{"compound": "RbK5P2", "space_group": "P3m1", "method": "PBEsol", "heat of formation [eV/atom]": -0.22}
{"compound": "ZrV2Te6", "space_group": "C2/m", "system": "sheet, 2 layers", "method": "r²SCAN", "vacuum work function [eV]": 5.27}
{"compound": "Hf4Co7Ge6", "space_group": "Im-3m", "system": "Zr dopant on a Hf site (Zr_Hf), 1 in 8", "method": "HSE06", "DOS within ~0.4 eV of E_F [states/eV per atom]": 0.419}
{"compound": "CaRuFeP2", "space_group": "I-4m2", "system": "neutral Fe self-interstitial (Fe_i), 25-atom cell, from the pure elements", "method": "r²SCAN", "remark": "doubtful: it includes the strain energy of another functional's geometry", "defect formation enthalpy ΔH_f [eV]": 3.41}
{"compound": "CoPtNi2", "space_group": "I4/mmm", "method": "EAM (force field)", "stiffness matrix element C44 [GPa]": 98.28, "ν_H": 0.361, "speed of sound (longitudinal, polycrystalline) [km/s]": 4.654, "transverse wave speed c_T in a polycrystalline solid [km/s]": 2.172, "Debye temperature Θ_D from the average sound velocity [K]": 321.8}
{"compound": "TiFeIrGa", "space_group": "F-43m", "system": "Pd dopant on an Ir site (Pd_Ir), 1 in 8", "method": "PBEsol", "remark": "doubtful: the moment doesn't fit the electron count, so bands are partly filled on this k-mesh", "DOS within ~0.4 eV of E_F [states/eV per atom]": 0.397, "spin polarisation in the vicinity of the Fermi level [%]": 7.85, "net magnetic moment of the simulation cell (spin only) [Bohr magnetons]": 0.625, "highest spin moment of any atom [Bohr magnetons]": 0.125}
{"compound": "Pt4Ag", "space_group": "C2/m", "system": "(001) surface, 17.9 Å film", "method": "PBEsol", "vacuum work function [eV]": 5.79}
{"compound": "Ca2MnI6", "space_group": "R-3", "system": "two-dimensional structure, 1 layer", "method": "BEEF-vdW", "highest spin moment of any atom [Bohr magnetons]": 4.406}
{"compound": "Ti2Ni", "space_group": "I4/mmm", "system": "(110) surface, 12.6 Å film", "method": "r²SCAN", "avg. NN distance r_NN [Å]": 2.503, "separation of the film's two opposite outermost atomic planes [Å]": 10.44, "shortest nearest-neighbor distance [Å]": 2.441}
{"compound": "EuFCl (100)", "space_group": "P4/nmm", "system": "4.0 Å film", "method": "PBEsol", "highest spin moment of any atom [Bohr magnetons]": 6.757}
{"compound": "Tl2Pd3Se4 (001)", "space_group": "Fmmm", "system": "12.0 Å film", "method": "HSEsol", "ionisation energy [eV]": 5.08}
{"compound": "α-PbO2-type manganese(II) fluoride", "system": "Co dopant on a Mn site (Co_Mn), 1 in 8", "method": "r2SCAN+rVV10", "net magnetic moment of the simulation cell (spin only) [Bohr magnetons]": 2, "highest spin moment of any atom [Bohr magnetons]": 4.375}
{"compound": "HgGaTeI", "system": "Ge dopant on a Ga site (Ge_Ga) in a sheet, 1 in 9", "method": "r2SCAN+rVV10", "remark": "doubtful: the moment doesn't fit the electron count, so bands are partly filled on this k-mesh", "calculated largest eigenvalue gap in the neighborhood of the Fermi level [eV]": 1.033, "calculated energy of the lowest unoccupied state relative to the highest occupied state [eV]": 0.000}
{"compound": "ordered ZnSn0.5Ge0.5N2", "space_group": "I-4", "system": "In dopant on a Zn site (In_Zn) (site 1 of 2), 1 in 8", "method": "PBEsol", "calculated largest eigenvalue gap in the neighborhood of the Fermi level [eV]": 0.562, "calculated energy of the lowest unoccupied state relative to the highest occupied state [eV]": 0.000}
{"compound": "Ti4IrRh (101)", "space_group": "P4/mmm", "system": "8.7 Å film", "method": "HSEsol+SOC", "calculated electronic band gap [eV]": 0.00}
{"compound": "Nb5C4N", "space_group": "R-3m", "system": "neutral C monovacancy (V_C) (site 2 of 2), 40-atom cell", "method": "r2SCAN+rVV10", "DOS within ~0.4 eV of E_F [states/eV per atom]": 0.372}
{"compound": "A15 Ta3Au", "system": "Sc dopant on a Ta site (Sc_Ta), 16.7% Sc", "method": "r2SCAN+SOC", "DOS within ~0.4 eV of E_F [states/eV per atom]": 0.789}
{"compound": "Y3Sc2InN6", "space_group": "C2/m", "method": "LDA", "directional harmonic mean hole mass ⟨1/m_h*⟩⁻¹ [m0]": 0.439}
{"compound": "Ba2Sr2P2O", "space_group": "I4/mmm", "system": "(100) surface, 4.8 Å film", "method": "HSE06", "calculated E_g^dir [eV]": 1.235}
{"compound": "Y3Pd2Cu", "space_group": "P-3m1", "system": "Fe dopant on a Pd site (Fe_Pd) (site 3 of 3), 1 in 12", "method": "PBEsol", "substitution energy [eV]": 2.10}
{"compound": "Hf2Ru6C (111)", "space_group": "Fm-3m", "system": "9.1 Å film", "method": "HSE06", "remark": "doubtful: it includes the strain energy of another functional's geometry", "surface formation energy [J m⁻²]": 2.79}
{"compound": "BaNi2As2O8", "space_group": "R-3", "system": "In dopant on a Ni site (In_Ni), 1 in 8", "method": "r²SCAN", "substitution energy [eV]": 0.86}
{"compound": "Sc2PdCuAl4 (110)", "space_group": "Amm2", "system": "8.8 Å film", "method": "rev-vdW-DF2", "DOS within ~0.2 eV of E_F [states/eV per atom]": 0.620}
{"compound": "La2Pd2Cu", "space_group": "Immm", "method": "HISS+SOC", "DOS within ~0.2 eV of E_F [states/eV per atom]": 0.580}
{"compound": "Rb4RhO4", "space_group": "C2/m", "method": "r²SCAN", "remark": "doubtful", "effective mass of electrons [m0]": 3.78}
{"compound": "BaCa3Pd", "space_group": "Pm-3m", "system": "neutral Pd monovacancy (V_Pd), 40-atom cell", "method": "HSE06", "DOS within ~0.4 eV of E_F [states/eV per atom]": 0.762}
{"compound": "BaTb2PdO5", "space_group": "P4/mbm", "method": "r²SCAN", "highest spin moment of any atom [Bohr magnetons]": 5.868}
{"compound": "NiBi2F8", "space_group": "C2/m", "system": "sheet, 1 layer", "method": "HISS", "remark": "not the ground state", "highest spin moment of any atom [Bohr magnetons]": 1.811}
{"compound": "Ti3Cu2O (001)", "space_group": "P4132", "system": "6.6 Å film", "method": "vdW-DF-cx", "remark": "doubtful: it includes the strain energy of another functional's geometry", "surface formation energy [J m⁻²]": 2.60}
{"compound": "Zr5RuFe4 (101)", "space_group": "P4/mmm", "system": "12.4 Å film", "method": "HSE06", "calculated electronic band gap [eV]": 0.00}
{"compound": "BaMnPF (100)", "space_group": "P4/nmm", "system": "5.9 Å film", "method": "LDA", "calculated electronic band gap [eV]": 0.00}
{"compound": "Au9Sn (100)", "space_group": "C2/m", "system": "9.3 Å film", "method": "PBEsol", "remark": "doubtful", "vacuum work function [eV]": 5.09}